## Ti3GeO8 [P2/m], temperature: 300, grain: 20
Boltzmann equation in r²SCAN results
average κL at 300 K (BTE, r2SCAN): 5.89 W/m·K
minimum principal component of κph(300 K) from the BTE at the r²SCAN level: 3.99 W/m·K
anisotropy factor κ_lat(max)/κ_lat(min) at T = 300 K from the BTE with the r2SCAN meta-GGA: 2.20
average relative linewidth ⟨Γ/ω⟩ at 300 K from the r2SCAN phonon Boltzmann equation: 5.60 %
wave-like tunneling fraction of the lattice thermal conductivity at 300 K from the Boltzmann transport equation with r2SCAN: 17.39 %
r²SCAN κl,avg at T = 300 K and grain size d = 20 nm: 4.05 W/m·K

## silicon monotelluride [#164], temperature: 300
Boltzmann equation in r²SCAN+rVV10 results
remark: without scattering by electrons; metallic, and in good metals electrons carry most of the heat; the lattice part leaves out scattering by electrons, so may be too high
average κL at 300 K (BTE, r2SCAN): 3.88 W/m·K
minimum principal component of κph(300 K) from the BTE at the r²SCAN level: 0.73 W/m·K
maximum-to-minimum directional phonon thermal conductivity ratio at 300 K from vdW-corrected r²SCAN: 7.51

## NiVO4 [#15], temperature: 300
Boltzmann equation in r²SCAN results
remark: without scattering by spins
average κL at 300 K (BTE, r2SCAN): 11.74 W/m·K
lowest directional κL at 300 K (r2SCAN): 8.65 W/m·K
lattice thermal conductivity anisotropy κ_max/κ_min at 300 K (r2SCAN): 1.75

## CuBe2GaTe4 [I-4], temperature: 300
Boltzmann equation in r²SCAN+rVV10 results
average κL at 300 K (BTE, r2SCAN): 18.95 W/m·K
minimum principal component of κph(300 K) from the BTE at the r²SCAN level: 18.01 W/m·K
anisotropy factor κ_lat(max)/κ_lat(min) at T = 300 K from the BTE with the r2SCAN meta-GGA: 1.08
mean fractional phonon linewidth ⟨Γ/ω⟩ at T = 300 K from vdW-corrected r²SCAN: 0.7 %
relative coherence contribution to the lattice thermal conductivity at 300 K (dispersion-corrected r2SCAN): 0.27 %

## Mg4Te3Se [Pmm2], temperature: 300
Boltzmann equation in r²SCAN+rVV10 results
average κL at 300 K (BTE, r2SCAN): 9.96 W/m·K
minimum principal component of κph(300 K) from the BTE at the r²SCAN level: 9.38 W/m·K
anisotropy factor κ_lat(max)/κ_lat(min) at T = 300 K from the BTE with the r2SCAN meta-GGA: 1.17
average relative linewidth ⟨Γ/ω⟩ at 300 K from the r2SCAN phonon Boltzmann equation: 0.80 %
wave-like tunneling fraction of the lattice thermal conductivity at 300 K from the Boltzmann transport equation with r2SCAN: 1.00 %

## ordered ZnTe0.8Se0.2 [#82], temperature: 300
Boltzmann equation in r²SCAN results
average κL at 300 K (BTE, r2SCAN): 11.44 W/m·K
lowest directional κL at 300 K (r2SCAN): 11.2 W/m·K
anisotropy factor κ_lat(max)/κ_lat(min) at T = 300 K from the BTE with the r2SCAN meta-GGA: 1.03
average relative linewidth ⟨Γ/ω⟩ at 300 K from the r2SCAN phonon Boltzmann equation: 0.88 %
wave-like tunneling fraction of the lattice thermal conductivity at 300 K from the Boltzmann transport equation with r2SCAN: 1.11 %

## beta-dicalcium silicate [#14], temperature: 300
Boltzmann equation in r²SCAN results
average κL at 300 K (BTE, r2SCAN): 2.87 W/m·K
lowest directional κL at 300 K (r2SCAN): 2.56 W/m·K
anisotropy factor κ_lat(max)/κ_lat(min) at T = 300 K from the BTE with the r2SCAN meta-GGA: 1.31
average relative linewidth ⟨Γ/ω⟩ at 300 K from the r2SCAN phonon Boltzmann equation: 2.71 %
wave-like tunneling fraction of the lattice thermal conductivity at 300 K from the Boltzmann transport equation with r2SCAN: 23.71 %

## ZrSnSe4 [P-3m1], temperature: 300
Boltzmann equation in r²SCAN+rVV10 results
average κL at 300 K (BTE, r2SCAN): 7.04 W/m·K
vdW-corrected r2SCAN phonon thermal conductivity κph in the direction of poorest heat conduction at 300 K: 1.32 W/m·K
anisotropy factor κ_lat(max)/κ_lat(min) at T = 300 K from the BTE with the r2SCAN meta-GGA: 7.51
mean fractional phonon linewidth ⟨Γ/ω⟩ at T = 300 K from vdW-corrected r²SCAN: 1.7 %
wave-like tunneling fraction of the lattice thermal conductivity at 300 K from the Boltzmann transport equation with r2SCAN: 2.00 %

## Ca3SnTe4 [#166], temperature: 300
Boltzmann equation in r²SCAN results
average κL at 300 K (BTE, r2SCAN): 2.08 W/m·K
lowest directional κL at 300 K (r2SCAN): 1.97 W/m·K
anisotropy factor κ_lat(max)/κ_lat(min) at T = 300 K from the BTE with the r2SCAN meta-GGA: 1.08
average relative linewidth ⟨Γ/ω⟩ at 300 K from the r2SCAN phonon Boltzmann equation: 2.67 %
wave-like tunneling fraction of the lattice thermal conductivity at 300 K from the Boltzmann transport equation with r2SCAN: 11.00 %

## PbZrO4 [P2/c], temperature: 300, grain: 20
Boltzmann equation in r²SCAN results
average κL at 300 K (BTE, r2SCAN): 8.94 W/m·K
minimum principal component of κph(300 K) from the BTE at the r²SCAN level: 6.99 W/m·K
anisotropy factor κ_lat(max)/κ_lat(min) at T = 300 K from the BTE with the r2SCAN meta-GGA: 1.50
average relative linewidth ⟨Γ/ω⟩ at 300 K from the r2SCAN phonon Boltzmann equation: 1.75 %
wave-like tunneling fraction of the lattice thermal conductivity at 300 K from the Boltzmann transport equation with r2SCAN: 4.06 %
r²SCAN κl,avg at T = 300 K and grain size d = 20 nm: 3.6 W/m·K

## InB3O6 [#72], temperature: 300
Boltzmann equation in r²SCAN results
average κL at 300 K (BTE, r2SCAN): 4.25 W/m·K
lowest directional κL at 300 K (r2SCAN): 3.06 W/m·K
anisotropy factor κ_lat(max)/κ_lat(min) at T = 300 K from the BTE with the r2SCAN meta-GGA: 2.07
average relative linewidth ⟨Γ/ω⟩ at 300 K from the r2SCAN phonon Boltzmann equation: 3.46 %
wave-like tunneling fraction of the lattice thermal conductivity at 300 K from the Boltzmann transport equation with r2SCAN: 14.57 %

## ZnBeSi2N4 [#7], temperature: 300, grain: 50
Boltzmann equation in r²SCAN results
average κL at 300 K (BTE, r2SCAN): 36.76 W/m·K
minimum principal component of κph(300 K) from the BTE at the r²SCAN level: 32.44 W/m·K
anisotropy factor κ_lat(max)/κ_lat(min) at T = 300 K from the BTE with the r2SCAN meta-GGA: 1.28
average relative linewidth ⟨Γ/ω⟩ at 300 K from the r2SCAN phonon Boltzmann equation: 0.44 %
wave-like tunneling fraction of the lattice thermal conductivity at 300 K from the Boltzmann transport equation with r2SCAN: 0.53 %
r²SCAN κl,avg at T = 300 K and grain size d = 50 nm: 9.5 W/m·K

## Bi2TeS2 [#166], temperature: 300
Boltzmann equation in r²SCAN+rVV10 results
average κL at 300 K (BTE, r2SCAN): 1.85 W/m·K
minimum principal component of κph(300 K) from the BTE at the r²SCAN level: 0.77 W/m·K
anisotropy factor κ_lat(max)/κ_lat(min) at T = 300 K from the BTE with the r2SCAN meta-GGA: 3.12
average relative linewidth ⟨Γ/ω⟩ at 300 K from the r2SCAN phonon Boltzmann equation: 4.49 %
wave-like tunneling fraction of the lattice thermal conductivity at 300 K from the Boltzmann transport equation with r2SCAN: 8.41 %

## ScInS3 [#141], temperature: 300
Boltzmann equation in r²SCAN results
average κL at 300 K (BTE, r2SCAN): 3.68 W/m·K
minimum principal component of κph(300 K) from the BTE at the r²SCAN level: 3.31 W/m·K
anisotropy factor κ_lat(max)/κ_lat(min) at T = 300 K from the BTE with the r2SCAN meta-GGA: 1.17
average relative linewidth ⟨Γ/ω⟩ at 300 K from the r2SCAN phonon Boltzmann equation: 1.91 %
wave-like tunneling fraction of the lattice thermal conductivity at 300 K from the Boltzmann transport equation with r2SCAN: 8.37 %